First-principles data

## HfSnGe2O8 (C2), neutral germanium monovacancy (VGe) (site 1 of 2), 24-atom supercell
GGA-PBE results
net spin moment of the cell: 4 μB
largest spin moment on one atom: 0.816 μB

## rock salt niobium carbide (Fm-3m), (0 0 1) surface plane, 17.9 Å thick film
GGA-PBE results
density of states within about 0.2 eV of the Fermi level: 0.393 states/eV per atom

## ordered Li2Se0.25S0.75 (Pm-3m)
GGA-PBE results
hole mass (harmonic mean over directions): 0.690 m_e
shear modulus (Hill average): 30.86 GPa
Young's modulus (Hill average): 73.18 GPa
highest zone-centre vibration of the computed cell: 498.8 cm⁻¹
energy of mixing from Li2Se and Li2S in the Fm-3m structure: 5.285 meV/atom
Poisson's ratio (Hill average): 0.185

## Zr2Ge2PCl (P4mm), arsenic-for-germanium substitution (AsGe), substitution level 1/8
revPBE results
remark: doubtful: it includes the strain energy of another functional's geometry
substitution energy: 0.0 eV